Simulation summary

Formula  Symmetry  System  Theory  Remark  Density of states within about 0.4 eV of the Fermi level [states/eV per atom]
NbSSe  -  sheet  GFN1-xTB (tight binding)  doubtful: the average over energy may be far from the value at the Fermi level itself, and can even change the other way  0.974
CPV2 MAX phase  -  Cr_V, 25% Cr doping  PW91  -  0.698
TiTaAl6  Cmmm  Zr substituting for Ti, 1 in 4  PBEsol  -  0.304
tetragonal Ge2HfS2Zr  P4mm, tetragonal  neutral S_Ge, 24-atom supercell  TPSS  -  0.268